Simulation summary

HSE06 gives Sc2Ti2WAl3 (I-4m2) an energy of formation of -0.33 eV/atom.
r2SCAN gives V₂B (I4/mcm, no. 140) an energy of formation of -0.60 eV/atom.